{"formula": "2H-tungsten diselenide", "case": "H in an interstitial position (H_i)", "xc": "DD-RSH-CAM", "H–W nearest-neighbour bond length for charge +1 [Å]": 1.91, "H–W nearest-neighbour bond length for charge 0 [Å]": 1.86}